First-principles data

DFT-LDA run on orthorhombic TaNb₃Ir₅ (#44) (remark: doubtful: it includes the strain energy of another functional's geometry) finished: energy of mixing ΔE_mix (reference states: Ta₄Ir₅ and Nb₄Ir₅, both in space group I4/mmm) = 1.388 meV per atom